all-amorphous Hf0.5Zr0.5O2-on-SiO2 stack, Zr atom (bonded to 5 O at 1.94 to 2.25 Å and 1 Si at 2.88 Å; 2.0 Å from the defect's centre; 1.2 Å into the amorphous Hf0.5Zr0.5O2 from the interface) at an O vacancy (charge 0; 0.3 Å into the amorphous Hf0.5Zr0.5O2 from the interface) in a stack; HSE06 ΔSCF (remark: atoms' shifts narrowly missed their lab check; one small model of the interface); ΔE_B(Zr 3d) relative to the same atom in the defect-free system -0.32 eV